First-principles data

Within WC, the (100) surface of HfPtSi2 [Pmn21] (8.2 Å film) (remark: doubtful: it includes the strain energy of another functional's geometry) is found to have a surface energy of 1.32 J m⁻². the (100) LaCuOS surface [P4/nmm] (4.0 Å film) was studied in MACE-MPA-0 (machine-learned potential), where its surface energy equals 0.59 J m⁻². Within optB88-vdW, the (11-20) NbSiC2 surface [R3m] (6.4 Å film) (remark: doubtful: it includes the strain energy of another functional's geometry) is found to have a surface energy of 1.90 J m⁻². Within PBEsol, the (100) In2GaAs2Sb surface [Imm2] (8.8 Å film) (remark: doubtful: it includes the strain energy of another functional's geometry) is found to have a surface energy of 0.53 J m⁻². the (110) GaP surface (7.7 Å film) was studied in PBEsol, where its surface energy equals 0.87 J m⁻². As measured, it has a surface energy of 0.94 J/m² ((110) face, fracture energy, fracture experiments). the (010) Sb4Se3Te3 surface [C2/m] (6.2 Å film) was studied in PBEsol, where its surface energy equals 0.51 J m⁻². Within SevenNet-0 (machine-learned potential), the (010) Ta5NbC6 surface [C2/m] (14.3 Å film) is found to have a surface energy of 2.76 J m⁻². Within MACE-MPA-0 (machine-learned potential), the (100) LaScSb surface [I4/mmm] (9.0 Å film) is found to have a surface energy of 0.83 J m⁻². Within PBE, the (010) alpha-Ga surface (15.5 Å film) is found to have a surface energy of 0.82 J m⁻². As measured, Ga (Cmce) has a mean surface energy of 0.77 J/m² (293 K). Within r2SCAN, the (100) Al5P2As3 surface [I-4m2] (7.9 Å film) is found to have a surface energy of 0.91 J m⁻². the (11-20) Si2CGe surface [P3m1] (7.0 Å film) was studied in PET-OMAD-S (machine-learned potential), where its surface energy equals 0.61 J m⁻². Within LDA, the (010) NiAsP surface [Pca2_1] (5.6 Å film) (remark: doubtful: it includes the strain energy of another functional's geometry) is found to have a surface energy of 1.02 J m⁻². Within PBEsol, the (11-20) Al2AsSb surface [R3m] (10.6 Å film) (remark: doubtful: it includes the strain energy of another functional's geometry) is found to have a surface energy of 0.64 J m⁻². Within MACE-MPA-0 (machine-learned potential), the (010) TaNbAsP surface [Imm2] (3.4 Å film) is found to have a surface energy of 1.76 J m⁻². Within PET-OMat-S (machine-learned potential), the (11-20) RuNiAl4 surface [R-3m] (4.0 Å film) is found to have a surface energy of 1.35 J m⁻². the (110) rocksalt HfN surface [Fm-3m] (4.8 Å film) was studied in SevenNet-0 (machine-learned potential), where its surface energy equals 2.33 J m⁻². the (100) ZrTiGe2Si2 surface [C2] (4.4 Å film) was studied in r2SCAN (remark: doubtful: it includes the strain energy of another functional's geometry), where its surface energy equals 1.28 J m⁻². the (100) orthorhombic IrSi surface (16.7 Å film) was studied in PW91 (remark: doubtful: it includes the strain energy of another functional's geometry), where its surface energy equals 2.45 J m⁻². The (001) surface of SrSi2 [P4332] (6.5 Å film) was studied in PBEsol, where its surface energy equals 0.95 J m⁻². the (010) LaSeBr surface [Pnma] (9.0 Å film) was studied in PET-MAD-S 1.6 (machine-learned potential), where its surface energy equals 0.31 J m⁻². Within PET-OMAD-S (machine-learned potential), the (110) fcc Ru surface (13.2 Å film) is found to have a surface energy of 3.17 J m⁻². Within MACE-MPA-0 (machine-learned potential), the (0001) Nb3Te4 surface [P6_3/m] (7.3 Å film) is found to have a surface energy of 0.71 J m⁻². Within r2SCAN, the (110) surface of TaVRu2 [P4/mmm] (4.1 Å film) is found to have a surface energy of 2.75 J m⁻². The (010) surface of LiAg3Pd2H4 [Amm2] (4.6 Å film) was studied in PBEsol, where its surface energy equals 0.83 J m⁻².